rutile TiO$_{2}$, substitutional copper impurity at the titanium site (CuTi), μ$_{tot}$(q = -2) = 1 μB, μ$_{tot}$(q = -3) = 0 μB by r2SCAN (remark: depends on the cell's size; this method missed its lab check) → transition level above valence band (-2/-3) 1.74 eV, transition level below conduction band (-2/-3) 0.48 eV
gas-phase ion-pair formation e⁻ + As(NH2)(NHtBu)2 → As(NH2)(NHtBu)⁻ + NHtBu⁺ (rearranged) + e⁻ by r2SCAN-D4//ωB97X-D3(BJ) (remark: not checked against measurements) → thermochemical threshold energy at 0 K 6.89 eV
TaAs in I4$_{1}$md, free-standing (001) nanofilm (thickness 0.59 nm), 4-atomic-layer slab, asymmetric termination, ordered H adsorption on the Ta-terminated top side at a coverage of 8.4 × 10¹⁴ atoms/cm² by r2SCAN (remark: this method missed its lab check on elements' work functions; magnetic here, unlike the bulk, perhaps spuriously) → work function (mean of the top and bottom faces) 5.23 eV
OSiMe3- and OH-terminated amorphous SiO$_{2}$ (2.1 and 2.1 per nm², respectively), C atom (in C4H8O; bonded to 3 H and C) of reacted butanal (turned into C5H11O (with CH3 from the slab, on Si)), surface coverage 0.69 nm⁻² by r2SCAN ΔSCF on r2SCAN+rVV10 geometries (remark: its lab check passed, but had no case like this; one small patch, and a learned potential made the glass; the surface is metastable, as it has a lower form; other products may be lower) → core-level C 1s binding energy (from the vacuum level of the adsorbate-free surface, calibrated to one measured line) 289.50 eV
aqueous conversion of [Sn(C6H4O2)(OH)3(H2O)]⁻ (octahedral, singlet, ligand bound by 2 phenolic O) to [Sn(C6H4O2)(OH)3]⁻ (trigonal bipyramidal, singlet, ligand bound by 2 phenolic O), balanced by liquid water; ligand, in any protonation state: catecholate by ωB97M-V/SMD//B3LYP-D4 with no outer waters (remark: not checked against measurements) → standard Gibbs energy change at 25 °C 5.1 kJ/mol
a rearranged form of hydroxylated tetragonal SrTiO3(001), SrO-ended, with OH that bridge two Sr and lattice OH, after adsorbing 3.3 HCl per nm², 1.21 nm² cell by r2SCAN+rVV10 (remark: a rebuilt layer, which a real surface needn't reach; from a provisional projection) → mean H-O ICOHP (added H bonded to 1 O) -9.02 eV, mean H-O bond order ICOBI (added H bonded to 1 O) 0.75
Ge(100) (2×1) dimer surface, one SH and one H per dimer, SH on the same-side atom of successive dimers, reaction S-H* + AlMe3 → S-AlMe2* + CH4 (first ligand exchange), lateral cell area of 1.28 nm² by RPBE//r2SCAN+rVV10 (remark: r2SCAN+rVV10 missed its lab check on barriers) → activation barrier (from the adsorbed state) 0.47 eV, transition-state energy (relative to the separated reactants) 0.56 eV, reverse barrier (from the adsorbed products) 2.03 eV, overall barrier (largest rise from any state to a later one, desorption included) 0.56 eV
bare monoclinic ZrO2(-111), C atom (bonded to 3 H and S) of intact adsorbed MeSH, coverage 0.75 per nm² by r2SCAN+rVV10 (remark: at best metastable, as a reacted form is lower) → bond length C-H 1.09 Å, bond length C-S 1.81 Å, height above the adsorbate-free surface's top heavy atom 1.9 Å
ordered Hf$_{0.5}$Zr$_{0.5}$O$_{2}$ in Pc, silicon-tungsten pair (SiHf–WHf), polar orthorhombic phase, Hf and Zr in alternate (001) planes, charge 0, spin 1, about C1 symmetry, nucleus: Zr with 7 O at 2.06 to 2.26 Å, 3.35 Å from the atom with the most spin by DD-PBE0 on HSE06 geometries → net spin on the atom (in its Voronoi cell) 0.009 electrons
Co(CH$_{2}$CHCH$_{2}$)(CO)$_{3}$_ad → Co(CO)$_{3}$_ad + CH$_{2}$CHCH$_{2}$_ad on Cl-precovered CoSi$_{2}$(111) (Si-term., 8.1 Cl_ad/nm²), lateral cell area: 1.49 nm² by rev-vdW-DF2 (remark: the surface itself rearranges; a lower path may have been missed) → Co-C distance in the transition state (breaking bond) 2.85 Å, magnitude of the transition state's imaginary frequency (rigid slab) 435 cm-1, net Bader charge on the adsorbate in the transition state -0.29 e, zero-point correction to the forward barrier -0.07 eV
gaseous Ti(C5Me5)H2, name: dihydrido(pentamethylcyclopentadienyl)titanium by ωB97M-V//ωB97X-D3(BJ) (remark: not checked against measurements) → adiabatic electron affinity 0.82 eV
uncharged 180° domain wall in an SnS-type monolayer of Sn2SeTe (Sn and Se above, Sn and Te below), wall initially centred on an upper-metal row, two walls per 6-cell supercell by LDA (remark: not checked against measurements; the walls overlap; the wall may be at a saddle, and functionals differ widely) → wall energy (negative if stripes are preferred) 6.70 meV/Å, peak polar displacement between the walls as a share of the uniform layer's 0.34
N$_{2}$H$_{4}$ adsorbed on hydroxylated β-Ga$_{2}$O$_{3}$(010) with 5.8 terminal OH and 5.8 bridging OH per nm², undissociated, 0.73 molecules/nm² by r2SCAN+rVV10 → shortest bond from adsorbate N to surface Ga 2.11 Å, shortest hydrogen bond (N-H···O, from the adsorbate's H to the acceptor) 2.19 Å, largest change in N-H bond length on adsorption 0.010 Å, largest change in N-N bond length on adsorption 0.009 Å
nitrogen on the silicon site near the SiO$_{2}$/silicon(001) interface, Si side of interface 2, 1.5 Å in, 2×O + 2×Si bonding by HSE06 (remark: one site in one model; one charge is only metastable; a nearby site is lower; a lower state of another sort isn't counted; includes a wider rearrangement of the stack; its rebonding leaves an atom further out short of a bond; this method missed its lab check; includes rebonding) → mass-weighted displacement ΔQ between the charge states (-1/-3) 13.9 amu^½ Å
bixbyite In$_{2}$O$_{3}$ in Ia$\bar{3}$, substitutional silver impurity at the indium site (AgIn), charge +1, spin 1/2, on the In site with 6 O at a mean 2.18 Å, about Ci symmetry, nucleus: In with 6 O at 2.12 to 2.26 Å, 3.37 Å from the atom with the most spin, mean of 2 alike by HSE06 (remark: the isotropic part lacks core polarization) → isotropic ¹¹⁵In hyperfine coupling a -52.0 MHz, axial ¹¹⁵In hyperfine coupling b (A∥ = a + 2b) 0.73 MHz
CH$_{3}$CCHNCH$_{3}$* → CH$_{3}$NCHCCH$_{2}$* + H* step on a θ-CuAl$_{2}$(101) slab with mixed Al/Cu termination by harmonic transition-state theory on r2SCAN+rVV10//rev-vdW-DF2 (remark: the same calculation in rev-vdW-DF2 missed its lab check on barriers; the surface itself rearranges) → log10 of the forward rate constant in s⁻¹ (200 °C) 0.7, log10 of the forward rate constant in s⁻¹ (300 °C) 2.9, log10 of the forward rate constant in s⁻¹ (400 °C) 4.5
Zn at the coherent Σ3 (112)[1$\bar{1}$0] twin STGB of W (bcc), substitutional solute on the W site, 2.71 atoms nm⁻² by PBEsol + Landauer transport (remark: the same calculation in r2SCAN missed its lab check on pure metals' clean boundaries; the functionals differ widely on the added resistance; may not be converged) → specific resistance added to the clean boundary's 0.325 fΩ m², specific resistance 1.29 fΩ m², mean electron reflection probability 54.3 %, Landauer conductance per area 0.4213 ×10¹⁵ S/m²
reactant complex of the gas-phase protolysis Ni(EtCp)2 + N2H4 → Ni(NH2NH)(EtCp) + EtCpH, triplet; EtCpH: 1-ethylcyclopentadiene by ωB97X-D3(BJ) → Ni-C distance (bond that the reaction breaks) 2.18 Å, Ni-C Mayer bond order (bond that the reaction breaks) 1.94, H-N distance (bond that the reaction breaks) 1.01 Å, H-N Mayer bond order (bond that the reaction breaks) 0.97, Ni-N distance (bond that the reaction forms) 3.94 Å, Ni-N Mayer bond order (bond that the reaction forms) 0.00
non-crystalline In-Zn oxide of metal composition In:Zn = 1:3, O atom (of a hydroxyl; neighbours Zn at 2.01 Å (which has 4 O), Zn at 2.01 Å (5 O), Zn at 2.04 Å (4 O); H at 0.971 Å; 0.97 Å from the defect) at interstitial H (charge +1; as a hydroxyl; nearest metals Zn at 2.2 Å, Zn at 2.3 Å, Zn at 2.5 Å, Zn at 2.7 Å and Zn at 2.7 Å) by LAK with a full core hole on r2SCAN geometries (remark: such values missed their lab check; a learned potential made the glass) → shift of the onset of the O K-edge absorption (relative to the same atom without the defect) 1.74 eV, shift of the centroid of the O K-edge absorption (relative to the same atom without the defect) 0.82 eV
AlIr in Pm$\bar{3}$m, bismuth diffusing by the vacancy mechanism, on the Ir sublattice, in a pair with one Ir vacancy by r2SCAN (remark: not checked against measurements; the ideal crystal is unstable in this method; may not be converged with the cell's size) → solute-vacancy binding energy (positive if they attract) 0.45 eV
non-crystalline In-Zn oxide of metal composition In:Zn = 2:1, In atom (bonded to 5 O; to 6 O without the defect; 2.54 Å from the defect) at an O vacancy (charge +2; the missing O was bonded to 4 In; nearest metals In at 2.1 Å, In at 2.3 Å, In at 2.5 Å, In at 2.6 Å and In at 3.3 Å) by r2SCAN (remark: not checked against measurements; a learned potential made the glass; without the cell's charged background, about 0.2 eV higher per unit of positive charge; with the core hole its sign may differ) → initial-state In 1s binding-energy shift (relative to its element's mean in the defect-free film) 0.23 eV, initial-state In 1s binding-energy shift (relative to the same atom without the defect) 0.27 eV
CaF2(111), top Ca atom (originally bonded to 7 F) carrying 2 NMe2 (the surface has 2 F fewer), 1.52 nm² cell by r2SCAN+rVV10 (remark: a state may be metastable) → Bader charge of the Ca atom 1.65 e, total Bader charge of the ligands -1.57 e, outward displacement of the Ca atom 0.11 Å, length of the Ca atom's shortest bond to the surface 2.34 Å, number of the Ca atom's remaining bonds to the surface 5
amorphous In-Ga-Zn oxide (In:Ga:Zn = 3:1:1), nearest metal to an H on metal at an O vacancy holding two H (charge +2) by HSE06 ΔSCF on r2SCAN geometries (remark: not checked against measurements; a learned potential made the glass; without the cell's charged background, about 0.2 eV higher per unit of positive charge) → core-level In 3d binding-energy shift (relative to its element's mean in the defect-free film, mean over 4 sites where that is In) 0.16 eV, core-level In 3d binding-energy shift (relative to its element's mean in the defect-free film, lowest of 4 sites where that is In) -0.08 eV, core-level In 3d binding-energy shift (relative to its element's mean in the defect-free film, highest of 4 sites where that is In) 0.52 eV
polar Pca2₁ Hf$_{0.5}$Zr$_{0.5}$O$_{2}$ with cation-site fractions of 6.25% Sr and 6.25% W, fully relaxed, one Hf$_{14}$Zr$_{14}$Sr$_{2}$W$_{2}$O$_{64}$ SQS, uniform shift-across (SA) switching path through Pbcm, O passing through the cation planes by LDA (remark: the same calculation in r2SCAN+rVV10 missed its lab check; real films switch at far lower fields) → intrinsic coercive field from the path's steepest slope (forward) 16.7 MV/cm, intrinsic coercive field from the path's steepest slope (backward) 16.7 MV/cm